We ran SCAN on K5Br4I (C2/m) (remark: doubtful: it includes the strain energy of another functional's geometry) and found that its energy of formation is -2.01 eV/atom.

We ran GGA-PBEsol on Co6MoNb (P4/mmm) and found that its bulk modulus is 254 GPa.

We ran DFT-LDA on NiCo3Se4S4 (C2/m) (remark: doubtful: it includes the strain energy of another functional's geometry) and found that its energy of formation is -0.46 eV/atom.

We ran r2SCAN meta-GGA on PbZnNi6 (P-6m2) and found that its density of states within about 0.2 eV of the Fermi level is 0.884 states/eV per atom, its spin polarisation near the Fermi level is -60.39 % and its largest spin moment on one atom is 0.324 μB.

When AlMn3Te6 (Pm) (at 1.5 GPa) is calculated with PBEsol+DMFT, the largest lasting moment of a d shell in the paramagnet is 3.545 μB and the largest instantaneous moment of a d shell is 3.698 μB.

When Cr2Ru (P-3m1) is calculated with r²SCAN+rVV10 (remark: doubtful), the volume is 13.0 Å³/atom.

When C8H4Cl2N2 (C2/c) (at 8 GPa) is calculated with r²SCAN+D3(BJ), the longest distance from C to its first shell of neighbours is 1.420 Å and the change in volume is -23.31 %.

We ran AM05 on Al3Ag4 (I4mm) ((001) in-plane biaxial strain of +2.4%, no out-of-plane cell relaxation) (remark: doubtful) and found that its density of states within about 0.2 eV of the Fermi level is 0.406 states/eV per atom.

When In3Au2Co6Pd (P3m1) is calculated with GGA-PBEsol, the energy of formation is 0.19 eV/atom.

We ran evGW0@PBEsol on dry ice (carbon dioxide) (at 1.5 GPa) and found that its calculated band gap is 11.07 eV.

When NbMn2CaO6 (P1) is calculated with r²SCAN+rVV10, the hole mass (harmonic mean over directions) is 2.140 m_e and the largest spin moment on one atom is 4.198 μB.

We ran HSE06 hybrid DFT on AgYO2 (P6_3/mmc) and found that its elastic constant C33 is 261.0 GPa, its elastic constant C44 is 11.16 GPa and its Poisson's ratio (Hill average) is 0.366.

We ran r2SCAN meta-GGA on Sc2Ca2O5 (P4/mmm) and found that its mean electron mass is 0.77 m_e.

We ran WC on Au4NbMg3 (P4/mmm) and found that its density of states within about 0.2 eV of the Fermi level is 0.417 states/eV per atom.

When Pd2Pt2Ba2Sb3 (I-4m2) is calculated with GGA-PBEsol, the density of states within about 0.2 eV of the Fermi level is 0.417 states/eV per atom, the shear modulus (Hill average) is 29.77 GPa, the Young's modulus (Hill average) is 80.06 GPa, the elastic constant C11 is 122.5 GPa, the elastic constant C12 is 53.10 GPa and the elastic constant C13 is 72.11 GPa.

We ran HSE12s+SOC on Al5PAs3Sb (Imm2) (remark: doubtful) and found that its mean electron mass is 0.35 m_e.